{"formula": "(110)-oriented Cr₃CAs surface", "sg": "Cmcm, orthorhombic", "case": "5.6 Å film", "xc": "r2SCAN", "remark": "not the ground state; doubtful", "density of states N(E) averaged over approximately EF ± 0.2 eV [states/eV per atom]": 0.397, "DOS spin polarization near EF [%]": 50.45, "maximum spin magnetic moment on a single atom [μB]": 3.097}